First-principles data

m-zirconia, defect pair of a Ca atom occupying a Zr lattice site and an O vacancy defect, charge +1, spin 1/2, on the O site with 3 Zr at a mean 2.09 Å, about C1 symmetry, nucleus: Zr with 7 O at 2.05 to 2.25 Å, 2.25 Å from the atom with the most spin by DD-PBE0 on HSE06 geometries (remark: this charge is never the stable one; the isotropic part lacks core polarization) => axial ⁹¹Zr hyperfine coupling b (A∥ = a + 2b) 0.43 MHz
HCOOH* → HCO* + OH* on Rh(111) precovered with 9.9 F atoms/nm², surface cell area 1.01 nm² by rev-vdW-DF2 (remark: the layer rearranges into a higher form than its reference, and a lower one may exist) => C-O distance in the transition state (breaking bond) 2.23 Å, magnitude of the transition state's imaginary frequency (rigid slab) 195 cm-1, net Bader charge on the adsorbate in the transition state -0.06 e, zero-point correction to the forward barrier -0.10 eV
α-cristobalite SiO2(101) with 4.9 single silanols per nm², reaction O-Hf(C5H5)(NMe2)2* + MeOH → O-Hf(C5H5)(NMe2)(OMe)* + HNMe2 (co-reactant's ligand exchange; following O-H* + HfCp(NMe2)3 → O-Hf(C5H5)(NMe2)2* + HNMe2; the grafted Hf is bonded to one O of the surface), 1.63 nm² cell by transition-state theory on HSE06-D3(BJ)//r²SCAN+rVV10 (remark: r2SCAN+rVV10 missed its lab check on barriers; a higher saddle may lie on the way; a lower path may exist) => log10 of the rate constant of crossing the barrier in s⁻¹ (from the adsorbed state, 300 °C) 8.4, log10 of the rate constant of crossing the barrier in s⁻¹ (from the adsorbed state, 400 °C) 9.1
indium vacancy near the interface between Al2O3 and As-terminated In0.5Ga0.5As(001), 2.3 Å toward the In0.5Ga0.5As interior from interface 2, at the lower, As-terminated (001) face of In0.5Ga0.5As against Al2O3, 4 As neighbour shell by TASK (remark: one site in one model; one charge is only metastable; the defect moves or rebonds away from this site; the same calculation in HSE06 missed its lab check) => transition level above valence band of In0.5Ga0.5As (0/-1) 0.86 eV
cristobalite-like germanium diselenide (I-42d), Ni atom occupying a Ge lattice site, each chemical potential set to the energy per atom of the pure element by r²SCAN+rVV10 with HSE06 band edges (remark: not checked against measurements) => formation energy with Fermi level in mid gap 1.16 eV, most stable charge with Fermi level in mid gap -1 e
(001)-oriented polar orthorhombic Hf0.5Zr0.5O2 (space group Pca2_1) between short-circuited oxygen-terminated IrO2(100) electrodes, 8 cation planes thick, ordered alloy, rutile IrO2 strained to fit the film, abrupt single-domain model, polarization counted from cubic fluorite, with 1/2 N added for each outermost cation at its top interface, polarized toward the top interface by LDA on r²SCAN+rVV10 geometries (remark: not checked against measurements; the reference film became distorted at an interface) => shift of the top interface's electron barrier from the stoichiometric interface's 0.88 eV
Si2CN4 (Aea2), Bi on C's site by r²SCAN with HSE06 band edges + a polaron self-interaction correction (remark: this method missed its lab check on levels) => zero phonon line (electron capture at charge 0) 3.22 eV, relaxation energy (electron capture at charge 0) 0.60 eV, mean phonon energy (electron capture at charge 0) 90 meV, lower bound on the Huang Rhys factor (electron capture at charge 0) 6.7, classical barrier to nonradiative capture (electron capture at charge 0) 2.87 eV, emission width at 300 K (electron capture at charge 0) 0.56 eV
layered hexagonal (held flat) GaN with Be on 4.17% of the cation sites and Hf on 4.17% of the cation sites, stress-free, one quasi-random Ga44Be2Hf2N48 cell by r²SCAN+rVV10 => mean Bader charge of Ga 1.70 e, mean Bader charge of Be 1.74 e, mean Bader charge of Hf 2.37 e, mean Bader charge of N -1.73 e
near-interface Si dangling bond backed by three O, SiO2 on Si0.5Ge0.5(001) strained to Si, 3.6 Å into the amorphous SiO2 from interface 2, total charge 0, reaction: Si• + H2S → Si-SH + H by RPBE (remark: one path at one site in one model; an end point may not be fully relaxed; no saddle lies above both ends; not checked against measurements) => energy of the transition state relative to the neutral dangling bond alone and H2S in the gas 0.68 eV
aqueous equilibrium [Zr(OH)4(H2O)2] + H3P2O7⁻ + H⁺ ⇌ [Zr(P2O7)(H2O)6], ligand, in any protonation state: pyrophosphate by ωB97M-V/C-PCM//B3LYP-D4 with no outer waters and a literature proton hydration energy (remark: not checked against measurements, and ωB97M-V/SMD's mean absolute error on binding constants is 9.3 log units) => log10 of the equilibrium constant at 25 °C 10.0
wurtzite GaN co-doped with Li (12.5% of cation sites) and Si (25% of cation sites), zero stress, single Ga30Si12Li6N48 SQS, homogeneous polarization switching via the nonpolar h-BN-like phase by HSE06 on r²SCAN+rVV10 geometries (remark: not checked against measurements) => switching barrier 410.7 meV per formula unit
polar orthorhombic (Pca21) ZrO2 with Mg on 6.25% of the cation sites and Mo on 6.25% of the cation sites, stress-free, one quasi-random Zr28Mg2Mo2O64 cell by DFT-LDA (remark: not checked against measurements) => Hill bulk modulus 205 GPa, Hill shear modulus 100 GPa
W substituting for Ni at the Σ3 (112)[1-10] symmetric tilt grain boundary in CsCl-type NiAl, 1.24 solute atoms per nm² by RPBE (remark: not checked against measurements) => segregation energy from the same sort of site in bulk NiAl (negative if bound) (most stable site) -0.40 eV
wurtzite GaN (P63mc), In on Ga's site next to a vacancy of N, charge 0, spin 1/2, about Cs symmetry, nucleus: In with 3 N at 2.15 to 2.20 Å, part of the defect, 2.86 Å from the atom with the most spin by DD-PBE0 on HSE06 geometries (remark: the isotropic part lacks core polarization) => isotropic ¹¹⁵In hyperfine coupling a 101 MHz, axial ¹¹⁵In hyperfine coupling b (A∥ = a + 2b) 40.4 MHz
atomic H adsorbed on Mo(110) precovered with 1.1 PhMe per nm², surface cell area 1.75 nm² by optB88-vdW//rev-vdW-DF2 (remark: the same calculation in rev-vdW-DF2 missed its lab check on clean surfaces; the clean surface's cell may differ in width) => change in adsorption energy from the clean surface (positive if weaker) -0.01 eV
HfO2:(Mg,Ta) in the polar Pca2₁ phase, on 3.12% and 6.25% of cation sites respectively, fully relaxed, one Hf29Ta2MgO64 SQS, uniform switching through the tetragonal P4_2/nmc structure by GGA-PBEsol (remark: the same calculation in r2SCAN+rVV10 missed its lab check; real films switch at far lower fields) => intrinsic coercive field from the path's steepest slope (forward) 16.5 MV/cm, intrinsic coercive field from the path's steepest slope (backward) 16.7 MV/cm
perovskite SrHfO3 supercell of 8 formula units with 2 Hf replaced by In and 1 O removed, cell relaxed to zero stress, most favorable configuration found, in space group Pm, pseudocubic coordinate system with a ≤ b ≤ c by r²SCAN+rVV10 (remark: this method missed its lab check) => soft-mode frequency along a 129 cm-1, soft-mode frequency along b 222 cm-1, soft-mode frequency along c 222 cm-1, soft-mode share of the ionic permittivity along a 0.12, soft-mode share of the ionic permittivity along b 0.13, soft-mode share of the ionic permittivity along c 0.10
HCOOH* to HCO* + OH* conversion on an acac-precovered Ir(111) surface (1.9 acac per nm²), 1.61 nm² cell, acac: acetylacetonate by harmonic transition-state theory on rev-vdW-DF2 (remark: this method missed its lab check on clean surfaces' barriers) => log10 of the forward rate constant in s⁻¹ (200 °C) 8.7, log10 of the forward rate constant in s⁻¹ (300 °C) 9.2, log10 of the forward rate constant in s⁻¹ (400 °C) 9.6, log10 of the backward rate constant in s⁻¹ (300 °C, per site at unit coverages) 8.7
gaseous AlCl(NH2)2, name: diamidochloroaluminium by G0W0@ωB97X-D3(BJ)//ωB97X-D3(BJ) (remark: not checked against measurements) => binding energy of occupied level 2 (counted from the highest, with levels of like energy grouped) 10.6 eV, binding energy of occupied level 3 (counted from the highest, with levels of like energy grouped) 11.8 eV, binding energy of occupied level 4 (counted from the highest, with levels of like energy grouped) 12.1 eV, binding energy of occupied level 5 (counted from the highest, with levels of like energy grouped) 13.2 eV, binding energy of occupied level 6 (counted from the highest, with levels of like energy grouped) 14.0 eV, binding energy of occupied level 7 (counted from the highest, with levels of like energy grouped) 15.8 eV
gas-phase abstraction Ru(cod)(CO)3 + CH3 → Ru(cyclo[CH2CH2CHCHCH2CHCHCH])(CO)3 + CH4, cod: 1,5-cyclooctadiene by ωB97M-V//ωB97X-D3(BJ) (remark: this method missed its lab check on transition metals' reaction enthalpies) => reaction enthalpy at 298 K -86.0 kJ/mol, Gibbs energy of reaction at 100 °C and 1 bar -85.8 kJ/mol, Gibbs energy of reaction at 200 °C and 1 bar -85.5 kJ/mol, Gibbs energy of reaction at 300 °C and 1 bar -85.1 kJ/mol, Gibbs energy of reaction at 400 °C and 1 bar -84.6 kJ/mol
interstitial O near the interface of monoclinic HfO2(001) on amorphous SiO2, 5.4 Å into the amorphous SiO2 from interface 2, bonded to 2 Si at charge 0, bonded to 2 Si at charge -2 by HSE (remark: one site in one model; shallow levels aren't counted; the defect moves or rebonds away from this site) => stable charge with the Fermi level at the VBM of monoclinic HfO2 0.00 e, stable charge with the Fermi level at the CBM of monoclinic HfO2 -2 e
In/1T-SnS2 monolayer (single adatom) by transition-state theory on rev-vdW-DF2 with r²SCAN+rVV10's prefactor (remark: the same calculation in r2SCAN+rVV10 missed its lab check on barriers; only a scale, as the barrier is under 3 kT) => rate per path of hopping in the easiest direction (250 °C) 8.4e+10 s⁻¹, rate per path of hopping in the easiest direction (400 °C) 1.5e+11 s⁻¹
amorphous In-Zn-O with In:Zn = 1:2, O atom (bonded to 2 In and 2 Zn; 3.79 Å from the defect) at interstitial H (charge +1; as a hydroxyl; nearest metals Zn at 2.2 Å, Zn at 2.5 Å, In at 2.6 Å, In at 2.6 Å and In at 2.8 Å) by LAK on r²SCAN geometries (remark: such values missed their lab check; a learned potential made the glass) => quadrupole coupling C_Q of ¹⁷O 2.95 MHz
polar orthorhombic hafnium oxide (Pca2_1), defect pair of a C atom occupying an O lattice site and a N atom occupying an O lattice site, charge +3, at a 3-fold site of O, C1 symmetry, local vibrational mode: the 2nd highest of 2 by HSE06 at r²SCAN's lattice (remark: its lab check passed, but had no case like this; the structure may be metastable in r2SCAN) => harmonic wavenumber 910 cm-1